Crystal; Space group; Method; Remark; E_f [eV/atom]
CH3I; P2_1/c, #14; SOGGA11; doubtful: it includes the strain energy of another functional's geometry; 0.0
Ag4Co2Ni5; Cm, #8; GGA-PBEsol; -; 0.3
Sc5Ru4In; P4/mmm; GGA-PBEsol; -; -0.5
CoPt4Ni3; I4/mmm; SevenNet-0 (machine-learned potential); -; -0.1
ordered Mg0.4Cd0.4Zn0.2S; Imm2, #44; r²SCAN; -; -1.2
AgAlCuS4Tl; I-4, #82; GGA-PBEsol; -; -0.5
V3CrC4; P4/mmm; HSE; -; -0.2
Fe4Ni3Mn; Pmmm; GGA-PBEsol; doubtful; 0.0
CaCs2Te4Zn2; C2/m, #12; r²SCAN; -; -1.2
Cu4EuSn2; I4/mcm, #140; r²SCAN; -; -0.3
AsIn6P3Sb2; P3m1, #156; HSE; doubtful: it includes the strain energy of another functional's geometry; -0.2
BeCu2PbTe4; Ama2; optPBE-vdW; doubtful: it includes the strain energy of another functional's geometry; -0.1
GaNbO2; R-3m, #166; r²SCAN; -; -1.9
AlGaSe3TeZn; P1, #1; GGA-PBEsol; -; -0.6
Au2Hg2La; I4/mmm, #139; MACE-MPA-0 (machine-learned potential); -; -0.4
O8P2RbTa; C2/m, #12; r²SCAN; -; -2.7
F6NNaRb2; Fm-3m, #225; HSE; -; -1.5
CsLaSeTe; R3m, #160; AM05; -; -1.7
ordered Cd0.5Hg0.5BeTe2; I-42m, #121; LDA; doubtful: it includes the strain energy of another functional's geometry; -0.3
CuMnSb2Y; I-4m2, #119; GGA-PBEsol; not the ground state; -0.3
BaCdO2; P4/nmm; r²SCAN; -; -2.0
CsCl-type plutonium monoselenide; -; mBEEF; -; -1.6
VNiGe; Pnma; GGA-PBEsol; -; -0.4
Ni3Sn2Sb; P4/mmm; GGA-PBEsol; -; 0.0